First-principles data

At the mBEEF level, the (001) surface of TiIrGe (Pnma) (7.3 Å film) shows a N(E) within ~0.2 eV of E_F of 0.682 states/eV per atom.
At the PBEsol level, a (112̄0)-oriented surface of AlV₄MgC₂ (P6̄m2, No. 187) (5.8 Å film) shows a N(E) within ~0.2 eV of E_F of 0.819 states/eV per atom.
At the r2SCAN level, SnPb₂SSe₂ (P3̄m1, No. 164) shows an a of 4.284 Å and a c-axis lattice parameter of 10.51 Å.
According to r2SCAN, a (101)-oriented surface of AlGaSrS₄ (P4/nbm, No. 125) (9.2 Å film) has a γ_surf of 0.73 J/m^2.
At the r2SCAN level, Ti(Mo) (site 3 of 3) in Mo₅WTa₆ (C2/m, No. 12) (1 in 10) shows a N(E) within ~0.4 eV of E_F of 0.803 states/eV per atom.
At the r2SCAN level, Au₂AgI₄ (C2, No. 5) shows a cell volume per atom of 35.3 Å³ per atom.
According to SevenNet-0 (machine-learned potential), Al₂ScYO₆ (Pmn2₁, No. 31) has a formation energy per atom of -3.31 eV/atom.
At the r2SCAN level, Cd(In) in InAg₃Mg₄ (P4/mmm, No. 123) (1 in 4) (remark: doubtful) shows a N(E) within ~0.4 eV of E_F of 0.243 states/eV per atom.